{"compound": "α-cristobalite SiO2(101) with 4.9 single silanols per nm²", "system": "reaction O-SiH3* + H2O2 → O-SiH2(OH)* + H2O (oxidant's insertion; following O-H* + SiH3(NiPr2) → O-SiH3* + HNiPr2; the grafted Si is bonded to one O of the surface), 1.63 nm² cell", "method": "ωB97M-V//r2SCAN+rVV10 with a CCSD(T) cluster correction", "remark": "not checked against measurements", "E_a (relative to an intermediate) [eV]": 1.60}
{"compound": "strained Si(001)-2x1:H (+1.5% in-plane, negative for compression)", "system": "reaction H* + H* → H2(g) (recombinative desorption) at the two atoms of one dimer (Si-H and Si-H), surface cell area 2.44 nm²", "method": "HSE06-D3(BJ)//r2SCAN+rVV10 with a ωB97M-V cluster correction", "remark": "r2SCAN+rVV10 missed its lab check on barriers", "activation energy [eV]": 2.85, "activation energy of the reverse reaction starting from the adsorbed products [eV]": 0.62}